{"formula": "La₂HfScGa₄ intermetallic", "sg": "P4/mmm, no. 123", "xc": "r2SCAN", "density of states within about 0.2 eV of the Fermi energy [states/eV per atom]": 0.599}
{"formula": "PtCuAl intermetallic", "sg": "Imma, no. 74", "case": "at 2.5 GPa", "xc": "PBEsol", "density of states within about 0.2 eV of the Fermi energy [states/eV per atom]": 0.373}
{"formula": "Ni3Si4", "sg": "C2/m", "case": "-1.2% biaxial strain in the (010) plane", "xc": "SG4", "remark": "doubtful: the k-mesh, or the interpolation on it, may be too coarse", "density of states within about 0.2 eV of the Fermi energy [states/eV per atom]": 0.331}
{"formula": "Ag₅PdSn₂ intermetallic", "sg": "R3m, no. 160", "xc": "HSE06", "density of states within about 0.2 eV of the Fermi energy [states/eV per atom]": 0.240}